Computed values

According to r²SCAN, the O 1s core level of cubic CaTiO3 [Pm-3m] (reference: IrO2, in space group 136) has an electron binding energy with the valence band edge E$_{v}$ taken as zero of 527.90 eV, a XPS binding energy shift of -2.10 eV, an initial-state core-level shift of -3.28 eV and a core-hole screening contribution to the binding energy shift of 1.18 eV. According to r2SCAN+U, the Mn 2p3/2 XPS peak of V$_{2}$MnBaK$_{2}$O$_{8}$ [P$\bar{3}$m1, no. 164] has an electron binding energy with the valence band edge E$_{v}$ taken as zero of 642.17 eV. According to r²SCAN, the Sn 3d core level of SnGe7Te8 [R3m] (reference: white tin, in space group 141) has an electron binding energy with the valence band edge E$_{v}$ taken as zero of 485.62 eV, a XPS binding energy shift of 0.72 eV, an initial-state core-level shift of 0.30 eV and a core-hole screening contribution to the binding energy shift of 0.43 eV. According to HSE06, the N 1s XPS peak of cadmium cyanamide [R$\bar{3}$m, no. 166] has an electron binding energy with the valence band edge E$_{v}$ taken as zero of 395.86 eV.